{"formula": "orthorhombic Hf0.5Zr0.5O2 between TiN(111) electrodes", "case": "added F atom (bonded to 2 Ti at 2.16 to 2.23 Å and 2 Hf at 2.35 to 2.37 Å; 1.4 Å outside the electrode's outer plane that the polarization points away from) at F on O's site (1.4 Å outside the electrode's outer plane that the polarization points away from) in a stack", "xc": "PBEsol ΔSCF on r2SCAN geometries", "remark": "atoms' shifts narrowly missed their lab check; one small model of the interface; atoms move off their sites; the stack's own moments are left out; the oxide's binding energies are probably too high", "F 1s BE (vs. E_F, calibrated to one measured line) [eV]": 686.13}